At the ωB97M-V//ωB97X-D3(BJ) level, gaseous ZrCp(NMe2)2⁻ (anion of: (cyclopentadienyl)bis(dimethylamido)zirconium) (remark: a ground state's spin is unsure; more diffuse functions might bind the anion more; the ion is at best metastable) shows a ground-state spin multiplicity (2S + 1) of 1. According to r²SCAN+rVV10, the polar Pca2₁ phase of HfO2 with 6.25 cat.% Ti ((001) film at +1% biaxial strain, one quasi-random Hf30Ti2O64 cell) (remark: not checked against measurements) has a cell length a of 5.274 Å, a b-axis length of 5.048 Å and a c-axis lattice constant of 5.005 Å. At the PBE0-D3(BJ) level, the gas-phase reaction CuCp2 → CuCp + Cp (remark: not checked against measurements) shows a bond dissociation energy at 298 K (as an enthalpy) of 205.8 kJ mol⁻¹ and a molar reaction entropy Δ_rS_m at 298 K and 1 bar of 156 J/(mol K). At the transition-state theory on optB88-vdW//r²SCAN+rVV10 level, the reaction [C2H3O2]* + AlMe3 → Me* + [C2H3O2]AlMe2* (AlMe3 = trimethylaluminium) at a full inhibitor layer of acetic acid (bound by AcOH + OH* → C2H3O2* + H2O; 5.4 per nm²), less one molecule per cell, on amorphous Al2O3 surface with an OH density of 7.2 nm⁻² (1.11 nm² cell, gas at 10 Pa) (remark: not checked against measurements; a chelated product may be lower; one patch of a glass that a learned potential made; other bonds change too; the product can fall back, so it assumes a further step that takes 1 s; the reference layer relaxed to a lower form; the slab has a lower form; with estimated vibrations) shows a log10(r_net / s⁻¹) per site at 150 °C, competing reactions neglected of -12.7, a log10(r_net / s⁻¹) per site at 250 °C, competing reactions neglected of -11.1 and a log10(r_net / s⁻¹) per site at 350 °C, competing reactions neglected of -11.8. According to HISS + transition-state theory with a kT/h prefactor, an O vacancy near the interface of amorphous Al2O3 on amorphous InGaZnO4 (1.2 Å into the amorphous Al2O3 from interface 1, total charge +1, reaction: H in the O vacancy → the vacancy + H on a nearby anion) (remark: one path at one site in one model; the reactants have a lower arrangement; not checked against measurements) has a decadic logarithm of the forward rate constant in 1/s, corrected for zero-point energy, at 125 °C of -13.0 and a decadic logarithm of the forward rate constant in 1/s, corrected for zero-point energy, at 400 °C of -2.2. At the optB88-vdW//rev-vdW-DF2 level, the reaction CH2CHCHCH* → CHCHCHCH* + H* on Ru(0001) (remark: the same calculation in rev-vdW-DF2 missed its lab check) shows an intrinsic activation energy of the surface step, from the adsorbed reactant of 0.48 eV. At the ωB97X-D3(BJ) level, gaseous HfCl2Br⁻ (singlet, anion of: bromodichlorohafnium) shows a distance between the central Hf atom and a coordinating Cl atom of 2.379 Å, a d(Hf–Br) of 2.533 Å, a θ(Br–Hf–Cl) of 121 ° and an angle between two Hf–Cl bonds of 118 °. At the ωB97M-V//ωB97X-D3(BJ) level, an intermediate of the gas-phase ligand exchange Ir(acac)(CO)2 + SiCl4 → IrCl(CO)2 + SiCl3OC(CH3)(CHC(CH3)(O)) (singlet, with both the old and the new bonds; acac: acetylacetonate) (remark: not checked against measurements) shows a relative enthalpy at 298 K (vs. separated reactants) of 38.7 kJ mol⁻¹. At the r²SCAN + T-matrix and Boltzmann transport level, calcium at the indium position in bixbyite indium oxide (C2-symmetric In site, charge -1, no free-carrier scattering) (remark: this method missed its lab check on dopants that give free carriers; the defect's scattering is probably a little low) shows a defect density required to reduce the lattice thermal conductivity by 10% at 300 K of 2.7e+20 cm^-3. At the one-shot HSE06 on r²SCAN+rVV10 orbitals and geometries level, a free-standing (111) slab of polar orthorhombic (Pca21) ZrO2 with 5 cation layers (polar axis c, at +3% biaxial strain, with 1 × (OH⁻ added on the positive face and H⁺ added on the negative face) per 49 Å² cell) (remark: not checked against measurements; sensitive to the arrangement of H; the k-mesh can miss a band edge) shows an ionization potential (IP) on the positive-polarization side of 7.59 eV, an ionization energy (IE) at the face with negative polarization charge of 6.80 eV, an E_vac − E_CBM at the positive polar face of 2.23 eV, an electron affinity (negative polarization face) of 1.44 eV and a computed energy gap (counting any surface states) of 5.36 eV. According to DFT (r2SCAN), a Zn atom (neighbours O at 1.93, 1.96 and 2.00 Å; H at 1.62 Å; nearest metal Ga at 2.95 Å; 1.62 Å from the defect) at an O vacancy holding one H (charge +1; as H on metal; the missing O was bonded to 1 Ga and 2 Zn; nearest metals Ga at 1.6 Å, Zn at 2.0 Å, Zn at 2.1 Å, Zn at 3.4 Å and Ga at 3.6 Å) in low-density non-crystalline InGaZnO4 (mass density 5.24 g/cm³) (remark: not checked against measurements; a learned potential made the glass; without the cell's charged background, about 0.2 eV higher per unit of positive charge; with the core hole its sign may differ) has a ΔE_B(Zn 1s, initial state) with respect to the pristine-film Zn average of 0.43 eV and an initial-state chemical shift of the Zn 1s XPS binding energy from the same atom's defect-free value of 0.87 eV. At the scalar-relativistic Hartree-Fock level, a single gas-phase pair of neutral Tc and Pt atoms (lowest electronic state found, head-on collision, by centre-of-mass energy) (remark: not checked against measurements; lacks spin-orbit coupling, which matters here) shows an apsis of the collision at 1 eV of 2.080 Å, an apsis of the collision at 3 eV of 1.946 Å, an apsis of the collision at 10 eV of 1.712 Å, an apsis of the collision at 30 eV of 1.454 Å and an apsis of the collision at 100 eV of 1.191 Å.